{"compound": "Mo(111) with adsorbed CH₃C(CH₂)CH₂", "method": "rev-vdW-DF2", "shortest C-Mo distance (adsorbate C, surface Mo) [Å]": 2.20, "length of the longest C-C bond within the adsorbed species [Å]": 1.51}